DFT results

Within r2SCAN meta-GGA, RbBaGaF6 (No. 163) is found to have an electrons per atom (filled shells, Rb 4p) of 6.0, a band centre from the valence band top (filled shells, Rb 4p) of -6.79 eV, an electrons per atom (filled shells, Ba 5p) of 5.9, a band centre from the valence band top (filled shells, Ba 5p) of -8.90 eV, an electrons per atom (filled shells, Ga 4s) of 0.4 and a band centre from the valence band top (filled shells, Ga 4s) of -4.33 eV.
ScGa6 (P4/nbm) was studied in r2SCAN meta-GGA, where its electrons per atom (filled shells, Sc 3d) equals 1.8, its band centre from the Fermi level (filled shells, Sc 3d) equals -1.83 eV, its electrons per atom (filled shells, Ga 4s) equals 1.0, its band centre from the Fermi level (filled shells, Ga 4s) equals -6.48 eV, its electrons per atom (filled shells, Ga 4p) equals 2.1 and its band centre from the Fermi level (filled shells, Ga 4p) equals -4.00 eV.
Hg3H2As2O8 (No. 15) was studied in r2SCAN+rVV10, where its electrons per atom (filled shells, Hg 5d) equals 9.9, its band centre from the valence band top (filled shells, Hg 5d) equals -5.05 eV, its electrons per atom (filled shells, H 1s) equals 0.4, its band centre from the valence band top (filled shells, H 1s) equals -7.60 eV, its electrons per atom (filled shells, As 4s) equals 0.5 and its band centre from the valence band top (filled shells, As 4s) equals -9.38 eV.
Ni2AgGa (No. 123) was studied in r2SCAN meta-GGA, where its electrons per atom (filled shells, Ga 4p) equals 2.4 and its band centre from the Fermi level (filled shells, Ga 4p) equals -4.08 eV.
Within r2SCAN meta-GGA, CaYRhGe2 (No. 12) is found to have an electrons per atom (filled shells, Ge 4p) of 3.2 and a band centre from the Fermi level (filled shells, Ge 4p) of -2.70 eV.
Within r2SCAN+rVV10, CsCdAsS3 (No. 14) is found to have an electrons per atom (filled shells, As 4p) of 2.9, an electrons per atom (filled shells, S 3p) of 4.8 and a band centre from the valence band top (filled shells, S 3p) of -1.80 eV.
Within r2SCAN+rVV10, LaPtSb (No. 156) is found to have an electrons per atom (filled shells, Sb 5s) of 1.5, a band centre from the Fermi level (filled shells, Sb 5s) of -9.96 eV, an electrons per atom (filled shells, Sb 5p) of 3.6 and a band centre from the Fermi level (filled shells, Sb 5p) of -3.18 eV.
Within r2SCAN meta-GGA, La2MgGa3 (No. 69) is found to have an electrons per atom (filled shells, Ga 4p) of 2.4 and a band centre from the Fermi level (filled shells, Ga 4p) of -1.89 eV.
Within r2SCAN meta-GGA, Y2MgAu2 (No. 127) is found to have an electrons per atom (filled shells, Y 4d) of 2.3, a band centre from the Fermi level (filled shells, Y 4d) of -2.24 eV, an electrons per atom (filled shells, Au 5d) of 9.6 and a band centre from the Fermi level (filled shells, Au 5d) of -5.15 eV.
Na2PbHgCl6 (No. 146) was studied in r2SCAN+rVV10, where its electrons per atom (filled shells, Pb 6s) equals 2.0, its band centre from the valence band top (filled shells, Pb 6s) equals -5.93 eV, its electrons per atom (filled shells, Pb 6p) equals 1.2, its electrons per atom (filled shells, Hg 5d) equals 10, its band centre from the valence band top (filled shells, Hg 5d) equals -5.41 eV and its electrons per atom (filled shells, Cl 3p) equals 5.6.
Within r2SCAN+rVV10, C7H8IN (No. 19) is found to have an electrons per atom (filled shells, I 5p) of 4.9 and a band centre from the valence band top (filled shells, I 5p) of -2.26 eV.
Within r2SCAN+rVV10, C13H14AgF3N2O5S (No. 2) is found to have an electrons per atom (filled shells, Ag 4d) of 9.8, a band centre from the valence band top (filled shells, Ag 4d) of -2.13 eV, an electrons per atom (filled shells, C 2p) of 2.7, a band centre from the valence band top (filled shells, C 2p) of -5.70 eV, an electrons per atom (filled shells, O 2p) of 4.6 and a band centre from the valence band top (filled shells, O 2p) of -4.15 eV.
Within r2SCAN+rVV10, C22H46N6S2 (No. 2) is found to have an electrons per atom (filled shells, S 3p) of 4.5 and a band centre from the valence band top (filled shells, S 3p) of -1.01 eV.
Within r2SCAN meta-GGA, Ba2Cu(PO4)2 (C2/m) is found to have an electrons per atom (filled shells, Ba 5p) of 5.9, a band centre from the valence band top (filled shells, Ba 5p) of -10.52 eV, an electrons per atom (filled shells, Cu 3d) of 9.2, a band centre from the valence band top (filled shells, Cu 3d) of -1.96 eV, an electrons per atom (filled shells, P 3p) of 1.1 and a band centre from the valence band top (filled shells, P 3p) of -5.12 eV.
Within r2SCAN+rVV10, C6H12CoN8O8 (No. 2) is found to have an electrons per atom (filled shells, N 2p) of 2.9, a band centre from the valence band top (filled shells, N 2p) of -5.28 eV, an electrons per atom (filled shells, H 1s) of 0.4 and a band centre from the valence band top (filled shells, H 1s) of -7.48 eV.
Within r2SCAN meta-GGA, TaFeNiIr (Pmmm) is found to have an electrons per atom (filled shells, Ta 5d) of 4.0, a band centre from the Fermi level (filled shells, Ta 5d) of -3.63 eV, an electrons per atom (filled shells, Fe 3d) of 6.7, a band centre from the Fermi level (filled shells, Fe 3d) of -2.73 eV, an electrons per atom (filled shells, Ni 3d) of 8.8 and a band centre from the Fermi level (filled shells, Ni 3d) of -2.34 eV.